Computed values

| crystal | system | functional | remark | result |
|---|---|---|---|---|
| Cu substituting for one Al atom at a depth of 2.2 Å in Al/Rh-terminated RhAl(110) | - | BEEF-vdW on rescaled rev-vdW-DF2 geometries | the same calculation in rev-vdW-DF2 missed its lab check on pure metals; run without spin, though it may be magnetic | Cu_Al defect formation energy with chemical potentials from solid Cu and solid Al 1.94 eV; segregation energy E_seg with respect to the same type of site at a depth of 4.3 Å (negative if this site is favoured) 0.20 eV |
| Te + Pt system (two neutral atoms in free space) | lowest electronic state found, positive when Pt carries the partial positive charge | scalar-relativistic r²SCAN | - | dipole moment function μ(R) at R = 0.9 Å -3.30 D; dipole moment function μ(R) at R = 1 Å -2.00 D; dipole moment function μ(R) at R = 1.1 Å -0.61 D; dipole moment function μ(R) at R = 1.2 Å -1.35 D; dipole moment function μ(R) at R = 1.3 Å -0.88 D; dipole moment function μ(R) at R = 1.4 Å -0.27 D |